First-principles data

Calculations on C on Si's site near the interface of SiO2 on Si(001) (model 3) (1.4 Å into the amorphous SiO2 from interface 2, at a site bonded to 4 O) with HSE06 (remark: one site in one model; shallow levels aren't counted) yield a stable charge across the gap of Si of 0.00 e.
Calculations on P on Si's site near the interface of Si3N4 on Si(001) (9.3 Å into the Si from interface 1) with HSE06 (remark: one site in one model; shallow levels aren't counted) yield a stable charge across the gap of Si of 1 e.
Calculations on an O vacancy near the interface of HfO2/SiO2 on Si(001) (model 2) (0.0 Å deep in Si, interface 1, top SiO$_2$/Si(001) interface) with TASK (remark: one site in one model; shallow levels aren't counted) yield a stable charge across the gap of Si of 0.00 e.
With HISS, we obtain for a Si dangling bond (backed by three Si, a model of the Pb1 centre) with added Br near the interface of Si$_4$O$_5$N$_2$/Si(001) interface (Si side of interface 2, d = 1.1 Å) (remark: one site in one model; shallow levels aren't counted; a lower structure may be missing) a stable charge across the gap of Si of 0.00 e.